With DFT-PBEsol, we obtain for Pd substituting for Mg in MgO (Fm-3m) (1 in 27) a net spin moment of the cell of 2 μB and a largest spin moment on one atom of 1.213 μB.
With r2SCAN+SOC, we obtain for the (110) surface of CaLaCuGa (F-43m) (5.1 Å film) a surface energy of 0.79 J/m².
With BLYP, we obtain for InRhNbNa (#216) a theoretical band gap of 0.48 eV.
With r2SCAN0, we obtain for CuMgSrF8 (#8) an onset of strong absorption (10 per μm) of 2.926 eV, a reflectance at 589 nm of 13.50 %, a refractive index at 589 nm of 2.162, an extinction coefficient at 589 nm of 0.000, a refractive index at 193 nm of 1.098 and an extinction coefficient at 193 nm of 1.017.
With DFT-PBEsol, we obtain for a (110) slab of Pd3FeTi4 (#123) (film thickness 4.0 Å) a work function of 4.18 eV.
Calculations on a (10-10) slab of CoScGe (#189) (film thickness 5.5 Å) with DFT-r2SCAN (remark: doubtful: the cells may be in different spin or electronic states, so their differences needn't come from the stated change) yield a surface energy of 1.94 J/m².
Calculations on HfPd4Al3 (R-3m) with r2SCAN+rVV10 yield a density of states within about 0.4 eV of the Fermi level of 0.423 states/eV per atom.
Calculations on a Ba(Cs) center in HfLi2Cs2Se4 (#21) (1 of 8 replaced) with r2SCAN+D3(BJ) (remark: doubtful: it includes the strain energy of another functional's geometry) yield a substitution energy of 0.48 eV.
Calculations on InMgLi2 (#225) with rMS-RPBEl (remark: doubtful: it includes the strain energy of another functional's geometry) yield an energy of formation of -0.24 eV per atom.
With DFT-HSE06, we obtain for a V(Zr)× center in Ni4TiZr2Sb4 (#121) (33-atom host supercell) a theoretical gap between filled and empty levels of 0.000 eV.
Calculations on Ir2Sc3Mg (#123) with DFT-r2SCAN yield an energy of formation of -0.81 eV per atom.
With DFT-PBEsol, we obtain for CdYbNa2Sb2 (#26) a lattice constant a of 4.611 Å.
With DFT-PBEsol, we obtain for In6GaBi (P4/mmm) (remark: doubtful: the k-mesh, or the interpolation on it, may be too coarse) a lattice constant a of 4.867 Å and a lattice constant c of 8.609 Å.
With TASK, we obtain for a B(i)× center in Ta4Sr3O12 (#204) (38-atom host supercell) a density of states within about 0.4 eV of the Fermi level of 0.152 states/eV per atom.
Calculations on the (100) surface of ZrAu2 (I4/mmm) (5.3 Å film) with BEEF-vdW (remark: doubtful: it includes the strain energy of another functional's geometry) yield a surface energy of 1.69 J/m².
With PET-MAD-S 1.6 (machine-learned potential), we obtain for a (100) slab of BiSn4In10 (#87) (film thickness 11.2 Å) a surface energy of 0.36 J/m².
With optB88-vdW, we obtain for a (11-20) slab of LaRbSe2 (#166) (film thickness 13.2 Å) an ionization potential of 4.22 eV.
Calculations on Rh3Hf2Y (#123) with DFT-PBEsol (remark: without LO-TO splitting) yield a top optical phonon of 171 cm⁻¹.
Calculations on GaMn8Ge3 (#38) with DFT-r2SCAN yield a volume of 15.5 Å³ per atom.
With DFT-r2SCAN, we obtain for SnCdZn5O8 (#71) an energy of formation of -1.51 eV per atom.
With DFT-PBEsol, we obtain for an Ag(Cd)× center in Cd2AgCe (#225) (32-atom host supercell) (remark: doubtful) a net spin moment of the cell of 5.742 μB.
Calculations on a Hf(Sc) center in Sc3C2 (#167) (1 of 18 replaced) with DFT-HSE06 (remark: doubtful: the cells may differ in a second way, such as a distortion that only some of them made, so their differences needn't come from the stated change) yield a density of states within about 0.4 eV of the Fermi level of 0.426 states/eV per atom.
Calculations on a nanosheet of SiTe (#36) (number of layers: 3) with DFT (LDA) yield an ionization potential of 4.28 eV.
With HISS, we obtain for a (11-20) slab of ZrMgO3 (#148) (film thickness 10.7 Å) a theoretical band gap of 5.76 eV.